Simulation summary

compound, space group, theory, density of states within about 0.4 eV of the Fermi level [states/eV per atom], spin polarisation near the Fermi level [%], largest spin moment on one atom [μB]
Fe2CoSi, I-4m2, hybrid DFT (HSE06), 0.193, 23.05, 3.177